- Zr2HfO6 [#15]: hybrid DFT (HSE06) calculated band gap 5.9 eV
- Hg3Cs2Se4 [#72]: DFT (PBE) calculated band gap 1.2 eV; vs measured: band gap 2.6 eV